Computed values

The (010) face of double perovskite WCa₃O₆ was studied in r²SCAN+U, where its surface energy γ equals 1.13 J/m².
The (100) face of Nb₂MgO₆ in P4₂/mnm, no. 136 was studied in r²SCAN, where its surface energy γ equals 1.04 J/m².
The (001) face of AlTcSi in P4/nmm, no. 129 was studied in r²SCAN, where its surface energy γ equals 1.97 J/m².
The (511) face of Be₇SiN₆ in C222, no. 21 was studied in r²SCAN, where its surface energy γ equals 1.74 J/m².
The (112̄1) face of HgPdEr in P6̄2m, no. 189 (same facet, different termination) was studied in r²SCAN, where its surface energy γ equals 1.10 J/m².
The (100) face of Be₄ZnTe₅ in I4̄m2, no. 119 was studied in r²SCAN+rVV10, where its surface energy γ equals 0.54 J/m².
The (011̄1) face of Ga₃Pt₂ in P3̄m1, no. 164 was studied in r²SCAN, where its surface energy γ equals 0.86 J/m².
The (100) face of In₂Cu₂Pd₅ in Cmcm, no. 63 was studied in r²SCAN, where its surface energy γ equals 1.44 J/m².